HSE06 run on SrBO₂(OH) (P2₁/c, No. 14) finished: theoretical minimum direct band gap = 6.23 eV, theoretical electronic band gap E_g with SOC included = 6.23 eV
HSE06 run on FrLuO₂ (P6₃/mmc, No. 194) finished: theoretical minimum direct band gap = 4.23 eV, theoretical electronic band gap E_g with SOC included = 3.74 eV, theoretical minimum direct band gap with spin-orbit coupling = 4.19 eV
r²SCAN+U run on Sr₄FeIrO₈ (Cmmm, No. 65) finished: average volume of strontium atoms by Bader partitioning = 16.5 Å3, average volume of iron atoms by Bader partitioning = 7.2 Å3, average volume of iridium atoms by Bader partitioning = 10.8 Å3, average volume of oxygen atoms by Bader partitioning = 13.7 Å3
HSE06 run on LiEuTbS₃ (C2/m, No. 12) (remark: 4f levels left out) finished: theoretical bandgap energy = 0.8 eV
r2SCAN run on SrRhOsO₆ (P312, No. 149) finished: AFM ordering temperature (T_N) = 34 K, T_MF = 48 K, Θ_CW = -4.5 K, spin-wave bandwidth = 29 meV, highest magnon speed = 11 km/s, minimum spin-wave velocity = 7.1 km/s
r2SCAN run on Mg3VO4 (Cmmm) finished: T_MF = 593 K, Θ_CW = -553 K
r²SCAN+rVV10 run on C₂₈H₂₂Cl₂CuN₆O₂S₂ (P1̄, No. 2) finished: Cu 3d orbital occupancy per atom = 9.3, VBM-referenced center of mass of the occupied Cu 3d partial DOS = -2.35 eV, C 2p orbital occupancy per atom = 2.7, VBM-referenced center of mass of the occupied C 2p partial DOS = -5.32 eV, O 2p orbital occupancy per atom = 4.6, VBM-referenced center of mass of the occupied O 2p partial DOS = -4.35 eV
r2SCAN run on Ca3N2 (Ia-3) finished: modulus of elasticity in shear = 36.1 GPa, Young's modulus = 93.0 GPa, transverse contraction ratio = 0.29, mass density = 2.66 g/cm^3, bulk modulus −V(∂P/∂V) = 72.8 GPa, elastic anisotropy (universal index) = 0.00 [expt.: density 2.67 g/cm³ (α, X-ray)]